formula; case; functional; remark; energy of mixing from In4Te2SeS and Ga4Te2SeS as such sheets [meV/atom]
In3GaTe2SeS; 2D form; PBE+D3(BJ); doubtful: it includes the strain energy of another functional's geometry; 5.443